ωB97M-V//PBE0-D3(BJ) run on gas-phase reaction [B(CF3)3]2 → 2 B(CF3)3 (remark: not checked against measurements; a species has a lower, rearranged form; the dimer is a loose pair) finished: dissociation enthalpy at 298 K = 28.6 kJ/mol, Gibbs energy of reaction at 298 K and 1 bar = -23 kJ/mol, Gibbs energy of reaction at 500 K and 1 bar = -61 kJ/mol, Gibbs energy of reaction at 700 K and 1 bar = -99 kJ/mol
r²SCAN+rVV10 run on SiH2(NMe2)2 adsorbed on fluorinated α-Al2O3(0001), with 15.3 bridging F per nm², associative (non-dissociative) adsorption at 0.73 nm⁻² finished: deformation energy of the surface = 0.01 eV, deformation energy of the adsorbate = 0.04 eV, interaction energy of the deformed adsorbate and surface = -0.45 eV, nonlocal dispersion term of the adsorption energy = -0.32 eV